We ran CCSD(T)//PBE0-D3(BJ) on the gas-phase reaction Al(CH3CH(CH2)CH3)2(CH3O) → Al(CH3CH(CH2)CH3)(CH3O) + CH3CH(CH2)CH3 (remark: not checked against measurements) and found that its molar reaction enthalpy at 298 K is 327.0 kJ/mol.
We ran ωB97M-V//PBE0-D3(BJ) on the gas-phase reaction Cd(NEtMe)2 → Cd(NHMe)(NEtMe) + C2H4 (remark: not checked against measurements) and found that its enthalpy change of the reaction at 298 K is 82.7 kJ/mol, its reaction Gibbs energy, ΔrG, at T = 298 K and p = 1 bar is 33 kJ/mol, its reaction Gibbs energy, ΔrG, at T = 500 K and p = 1 bar is -2 kJ/mol and its reaction Gibbs energy, ΔrG, at T = 700 K and p = 1 bar is -36 kJ/mol.